First-principles data

compound  space group  system  theory  Debye temperature from elastic constants [K]
Mn₄AgC₂As  P6̄m2  -  PBEsol  466.1
MoB4  Immm  -  HISS  1145
PbZn₂O₃  Immm  lattice fixed to that of BaZn₂O₃  LDA  346.7
CdAuF₅  P1̄  lattice fixed to that of CaAuF₅  HSE06  176.9
AuPd₄In  Cmmm  -  r2SCAN  249.0
ZrRuCoGe  F4̄3m  -  r2SCAN  355.3
Ca2InSbO6  R3  -  r2SCAN  509.1
MgSc₂SiSe₆  R3̄  -  LDA  293.8
CaNiGe₂  Cmcm  -  PBEsol  338.8
SrAu2  P6/mmm  -  PBEsol  152.8
InAlS₃  P6₃/mmc  -  PBEsol  354.3
NaHSe  P2₁/m  -  HSE06  195.0
RbTlLi₂Cd₂Te₄  C222  -  PBEsol  140.4
AgCu₈  C2/m  -  EAM (force field)  227.4
Ni₃Au₂Ga₂  C2/m  lattice fixed to that of Pd₃Au₂Ga₂  PBEsol  145.7
SrIn  Pm3̄m  -  PET-OMAD-S (machine-learned potential)  163.4